DFT results

DFT (PBEsol) gives a (100) film of Au3CuIn (about 8 Å thick (on the ordered crystal's own axes)) a density of states within about 0.2 eV of the Fermi energy of 0.373 states/eV per atom.

DFT (r2SCAN) predicts that Sr<sub>2</sub>Ir<sub>2</sub>InSi (#99) has an a-axis lattice constant of 4.349 Å and a cell parameter along the c axis of 7.722 Å.

r2SCAN+SOC gives a (100)-oriented YAu<sub>2</sub>Ga<sub>2</sub> surface (#129) (6.4 Å thick) (remark: doubtful: it includes the strain energy of another functional's geometry) a surface energy σ of 1.18 J m⁻².

hybrid DFT (HSE06) predicts that TiTaCu<sub>2</sub>Ge<sub>4</sub> (#99) has a density of states within about 0.4 eV of the Fermi energy of 0.181 states/eV per atom.

DFT-LDA predicts that the point defect Au<sub>Cd</sub> in CdZnSi<sub>2</sub>P<sub>4</sub> (#82) (substituted fraction x = 1/5) (remark: doubtful: it includes the strain energy of another functional's geometry) has a ΔE<sub>sub</sub> of 1.04 eV.

DFT (r2SCAN) predicts that the point defect W<sub>Ti</sub> in TiNb<sub>2</sub>Ga<sub>4</sub> (#139) (substituted fraction x = 1/4) has a density of states within about 0.4 eV of the Fermi energy of 0.443 states/eV per atom.

PET-OMat-S+D3(BJ) (machine-learned potential) gives Br substituting for Se (site 6 of 7) in Sn3GeSSe7 (P3m1) (1 in 21) a ΔE<sub>sub</sub> of -0.66 eV.

DFT (r2SCAN) predicts that Ga substituting for Ti in alpha-Ti (P63/mmc) (3.12% Ga) has a density of states within about 0.4 eV of the Fermi energy of 1.103 states/eV per atom.

DFT (r2SCAN) predicts that the point defect V<sub>Si</sub><sup>0</sup> (site 4 of 12) in GeSi<sub>12</sub>C<sub>3</sub> (#1) (32-site supercell) (remark: doubtful: the result may have an error that comes from the set-up or the analysis) has an average outward displacement of the defect's nearest neighbors of -0.032 Å.

SevenNet-0 (machine-learned potential) gives TaNb2Mo3 (P4/mmm) a frequency of the lowest Γ-point optical mode (negative values denote imaginary frequencies) of 70.19 cm^-1.

DFT (PBEsol) predicts that WPt5 (R32) has an a-axis lattice constant of 4.793 Å, a cell parameter along the c axis of 13.59 Å, a density of 21.35 g/cm3, an average nearest-neighbor distance of 2.760 Å and a shortest interatomic contact of 2.753 Å.

AM05 gives a thin (0001)-oriented layer of Li (ca. 15 Å thick, outermost lithium exchanged for silver) a WF of 3.82 eV.

DFT (r2SCAN) predicts that the point defect V<sub>Sr</sub><sup>0</sup> (3-fold site) in Sr<sub>5</sub>Pd<sub>2</sub>Ag (#69) (32-site supercell) has an average outward displacement of the defect's nearest neighbors of 0.254 Å and a largest host-atom relaxation distance of 0.981 Å.

hybrid DFT (HSE06) predicts that the point defect V<sub>O</sub><sup>0</sup> (next to 1 Mg and 5 Zn) in MgZn<sub>3</sub>O<sub>4</sub> (#65) (32-site supercell) has an average outward displacement of the defect's nearest neighbors of -0.062 Å and a largest host-atom relaxation distance of 0.249 Å.

hybrid DFT (HSE06) predicts that Rh substituting for Fe in L12 Ni3Fe (Pm-3m) (1 in 8) (remark: doubtful: it includes the strain energy of another functional's geometry) has a ΔE<sub>sub</sub> of 0.96 eV.

RS-DDH predicts that LiNbO3-type ZnTiO<sub>3</sub> (#161) has a computed largest energy gap near the Fermi level of 4.825 eV and a computed gap between the highest occupied and lowest unoccupied levels of 4.825 eV. When ZnTiO3 (R-3) is measured, the band gap is 3.1 eV.